Computed values

Within r2SCAN, of the electrons alone, at long wavelengths, LiBeN [P4/nmm] is found to have a refractive index of 2.032 and a birefringence of 0.116.
zinc blende CdSe was studied in r2SCAN, of the electrons alone, where its refractive index equals 2.562 and its birefringence equals 0.000. Measurements on CdSe (P63mc) find a size of the birefringence of 0.0195 (single crystal, at 2600 nm). Measurements on CdSe (hexagonal, 6mm, P63mc) find a refractive index of 2.54 (at 1150 nm, uniaxial).
Within r2SCAN, of the electrons alone, at long wavelengths, Ca4MgSi2N6 [Fddd] is found to have a refractive index of 2.168 and a birefringence of 0.023.
KCuHfS3 [Cmcm] was studied in r2SCAN, of the electrons alone, where its refractive index equals 2.556.
Within r2SCAN, of the electrons alone, at long wavelengths, KNO2 [Cm] is found to have a refractive index of 1.432 and a birefringence of 0.219. Experimentally, KNO2 (R-3m) has a refractive index of 1.466 (at 589 nm, in the basal plane).
RbNbS2 [P63/mmc] was studied in r2SCAN, of the electrons alone, where its refractive index equals 3.232.
S2I2 [Aea2] was studied in r2SCAN, of the electrons alone, at long wavelengths, where its refractive index equals 2.534 and its birefringence equals 1.337.
Ba5Zr3Ti2O15 [R-3m] was studied in r2SCAN, of the electrons alone, at long wavelengths, where its refractive index equals 2.235 and its birefringence equals 0.002.
Within r2SCAN, of the electrons alone, at long wavelengths, zircon-type ZrSiO4 is found to have a refractive index of 1.968 and a birefringence of 0.052. In the lab, ZrSiO4 (I41/amd) shows a refractive index of 1.95 (zircon, average value) and a size of the birefringence of 0.055 (zircon, single crystal, visible).
Cs2LiYF6 [Fm-3m] was studied in r2SCAN, of the electrons alone, at long wavelengths, where its refractive index equals 1.526 and its birefringence equals 0.000.
Within r2SCAN, of the electrons alone, at long wavelengths, Na3TaO4 [P2/c] is found to have a refractive index of 1.774 and a birefringence of 0.142.
Tl2HgSnS4 [I-42m] was studied in r2SCAN, of the electrons alone, at long wavelengths, where its refractive index equals 2.706 and its birefringence equals 0.242.
Rb2SrHfO4 [I-4] was studied in r2SCAN, of the electrons alone, at long wavelengths, where its refractive index equals 1.668 and its birefringence equals 0.022.
Cs2KAl3F12 [R-3m] was studied in r2SCAN, of the electrons alone, at long wavelengths, where its refractive index equals 1.427 and its birefringence equals 0.000.
Within r2SCAN, of the electrons alone, at long wavelengths, PaReO6 [R-3] is found to have a refractive index of 2.440 and a birefringence of 0.067.
BiPaO4 [I41/amd] was studied in PBEsol, of the electrons alone, at long wavelengths, where its refractive index equals 2.654 and its birefringence equals 0.054.